Simulation summary

cubic RuZn (Pm-3m, #221) / DFT-r2SCAN / mass per unit volume 10.25 g/cm³ / formation energy with respect to competing phases 207 meV/atom / cohesive energy 3.79 eV per atom / Fermi-level density of states 0.68 per eV per atom
perovskite CaCsH3 (Pm-3m, #221) / DFT-r2SCAN / mass per unit volume 3.00 g/cm³ / formation energy with respect to competing phases 6 meV/atom / cohesive energy 2.46 eV per atom
rhombohedral NaPSn (R3m, #160) / DFT-r2SCAN / mass per unit volume 3.67 g/cm³ / formation energy with respect to competing phases 24 meV/atom / cohesive energy 2.94 eV per atom
orthorhombic GeMoNb2 (Ama2, #40) / DFT-r2SCAN / mass per unit volume 9.03 g/cm³ / formation energy with respect to competing phases 60 meV/atom / cohesive energy 5.93 eV per atom / Fermi-level density of states 0.44 per eV per atom